Calculated properties

formula  space group  system  functional  remark  result
RuO4 adsorbed on Ge(100)-(2×1), with one OH and one H on each dimer, and every OH on the same side of the row  -  coverage 0.78 per nm², intact  r²SCAN+rVV10  not checked against measurements; the gap nearly closes, so it's sensitive to the cell and method; at best metastable, as a reacted form is lower in r2SCAN+rVV10  adsorption energy, defined as E(adsorbate/surface) − E(surface) − E(free adsorbate) -0.81 eV
Ti2AlC  P63/mmc, hexagonal  Na on the Ti site  PBEsol on r²SCAN geometries  not checked against measurements; a structure wasn't relaxed in its final electronic state  solution energy of Na relative to bulk Na and bulk Ti 4.71 eV
H-covered diamond(111)  -  neutral P atom on C's site, 0.88 nm² cell  r²SCAN+rVV10  a carrier lies partly on the slab's underside  change in the cell's outward dipole (with P in the top atomic layer, from the slab with P in the eighth atomic layer) -0.22 e Å; change in the cell's outward dipole (with P in the top atomic layer, without that site's H, from the slab with P in the eighth atomic layer) -0.20 e Å
exchange reaction Ta(CH3O)5(g) + Al(CH3)3(g) → Ta(CH3O)4(CH3)(g) + Al(CH3O)(CH3)2(g)  -  -  ωB97X-D3(BJ)  -  S(products) − S(reactants) at 298 K and 1 bar 8.0 J/(mol K); ZPE correction to ΔH_rxn 1.8 kJ mol⁻¹
zinc-blende AlAs  F-43m, cubic  H interstitial, M_tot = 0 μ_B at q = +1, M_tot = 1 μ_B at q = 0  HSE06  one charge is never the lowest (negative U); one vibration describes it poorly; such barriers missed their lab check, and real ones can be far lower  ΔE_b for hole capture, q = 0 (classical, from potential energy curves along the configuration coordinate) 0.00 eV
zinc-blende GaP  -  Cd on the Ga site next to a H interstitial, charge -1, spin 1/2, about C3v symmetry, nucleus: P with 3 Ga at 2.32 to 2.33 Å and 1 Cd at 2.50 Å, 5.6 Å from the atom with the most spin, mean of 3 alike  DD-PBE0 on HSE06 geometries  this charge is never the stable one  site spin magnetisation (Voronoi-cell integration) 0.021 electrons
Si0.5Ge0.5(100)-(2×1) with one Cl per dimer atom  -  etch step (*Ge)2(*GeCl)SiCl + Cl(g) → (*Ge)(*GeCl)SiCl2 + *Ge• (Cl• breaking the Si-Ge back bond, from the Si side), site with one Si atom initially bonded to one Cl (2.04 Å) and three Ge (2.38, 2.39, 2.46 Å), 1.22 nm² surface cell  HSE06-D3(BJ)//r²SCAN+rVV10 with a ωB97M-V cluster correction  not checked against measurements; one random arrangement of the alloy; without the halogen atom's spin-orbit coupling  E_ads before reaction (negative = bound) -0.20 eV
gaseous ReBr2  -  name: rhenium dibromide  binary-encounter-Bethe (BEB) theory on G0W0 levels//ωB97X-D3(BJ)  not checked against measurements  ⟨σ_ion v⟩ for Maxwellian electrons at kT_e = 2 eV 5.9e-16 m³/s; ⟨σ_ion v⟩ for Maxwellian electrons at kT_e = 3 eV 4.6e-15 m³/s; ⟨σ_ion v⟩ for Maxwellian electrons at kT_e = 5 eV 2.7e-14 m³/s; ⟨σ_ion v⟩ for Maxwellian electrons at kT_e = 10 eV 1.2e-13 m³/s
Hacac on Rh(100)  -  Hacac: acetylacetone (enol)  r²SCAN+rVV10//rev-vdW-DF2  the same calculation in rev-vdW-DF2 missed its lab check  energy of adsorption (negative = exothermic) -2.62 eV; energy of formation from CH4(g), H2O(g) and H2(g) 3.40 eV
the aqueous cleavage of the Ta-O bond of TaO(OH)2-OTaO(OH)2 (a cluster model of Ta2O5) by HF2⁻ with NH4⁺  -  3 further explicit waters, etchant at 1 mol/L, its parts already together, a path on which the metal first binds the new group  B3LYP-D4/C-PCM  this method missed its lab check; rough, as its top isn't a saddle; the metal has fewer neighbors than in many solids, so may react far more easily than its film; the metal may hold too few waters; ωB97M-V's barriers on metals are below measured ones; forms with a further bridge, which can be much lower, were left out  Gibbs free energy increase at 25 °C between the two points that define the ωB97M-V barrier 51.8 kJ mol⁻¹
surface-chlorinated monoclinic HfO2(-111) (Cl coverage: 9.2 atoms/nm²)  -  reaction Hf* + 4 Cl* + 3 NH3(g) → Hf vacancy + HfCl(NH2)3(g) + 3 HCl(g) at a top Hf atom (originally bonded to 4 O and 3 Cl), surface area of 1.31 nm² per cell  ωB97M-V//r²SCAN+rVV10  r2SCAN+rVV10 missed its lab check on which materials etch; includes the strain of a crowded layer; may include a rearrangement of the surface  ΔE_overall per atom removed 4.62 eV
Si nitride Si-N bond cleavage by OH⁻ (SiF3-N(SiH3)2 cluster, aqueous phase)  -  associative pathway, 4 additional explicit waters, etchant concentration 1 mol/L  ωB97M-V/C-PCM//B3LYP-D4  this method missed its lab check; a structure keeps a stray imaginary mode  relative free energy ΔG of the adduct IM1 at 25 °C (separated reactants taken as zero) -0.6 kJ mol⁻¹
α-cristobalite SiO2(101) with 4.9 single silanols per nm²  -  reaction O-SiH2(NEt2)* + H2O → O-SiH(NEt2)(OH)* + H2 (co-reactant's ligand exchange; following O-H* + SiH2(NEt2)2 → O-SiH2(NEt2)* + HNEt2; the grafted Si is bonded to one O of the surface), 1.63 nm² cell  HSE06-D3(BJ)//r²SCAN+rVV10 with a ωB97M-V cluster correction  not checked against measurements; includes a rearrangement after desorption  energy cost of releasing the product molecule from the surface into the gas phase -0.41 eV
zinc and zirconium co-doped GaN, hexagonal BN-like polymorph with planarity enforced, 16.7% and 16.7% of cation sites respectively  -  film constrained in plane to the (0001) net of the wurtzite phase, equibiaxial strain 0%, alloy modeled by one Ga32Zn8Zr8N48 SQS  LDA  not checked against measurements  ΔE vs. wurtzite film 358.1 meV per formula unit
CH3OH* → CH2OH* + H* on Cp-precovered Ru(0001) (1.3 Cp/nm²)  -  in-plane cell area 1.59 nm²  rev-vdW-DF2  this method missed its lab check on clean surfaces' barriers; the clean surface's cell may differ in width  ΔE_TS relative to the clean surface (gas-phase reference for both) 0.11 eV
bond scission in SiH3SiH2* to give SiH3* and SiH2* on Si-terminated Mo3Si(110) with a pre-existing Cl adlayer of 4.4 atoms per nm²  -  in-plane cell area 1.35 nm²  r²SCAN+rVV10//rev-vdW-DF2  not checked against measurements; the layer rearranges into a higher form than its reference, and a lower one may exist; an adsorbate has partly split; an adsorbed state may be short-lived  reaction energy for separately adsorbed reactants and products -0.64 eV